Formula & Space group & Functional & Result \\
\hline
BiLaO$_2$Te & C2/m & r2SCAN+rVV10 & lowest zone-center optical phonon frequency 46 cm⁻¹; top of the phonon spectrum at Γ with the LO–TO correction applied 506 cm⁻¹; average frequency ω$_{avg}$ of the polar lattice vibrations 60 cm⁻¹ \\
CeZr2N4 & R-3m & HSE06 & calculated minimum direct energy gap 2.25 eV \\
Ge$_2$H$_3$LiO$_6$ & Cm & r²SCAN & calculated minimum direct energy gap 5.02 eV \\
cubic Laves phase Fe$_2$Y & - & r²SCAN & E$_{form}$ 0.04 eV per atom \\